Simulation summary

Crystal; Case; Method; Remark; Isotropic ²⁹Si hyperfine coupling a [MHz]; Axial ²⁹Si hyperfine coupling b (A∥ = a + 2b) [MHz]
elemental silicon (Si); As at a substitutional site paired with Pt at a substitutional site, charge 0, spin 1/2, about Cs symmetry, nucleus: Si with 1 Pt at 2.33 Å and 3 Si at 2.33 to 2.40 Å, 2.33 Å from the atom with the most spin, mean of 2 alike; r2SCAN on HSE06 geometries; the isotropic part lacks core polarization; -86.0; -16.1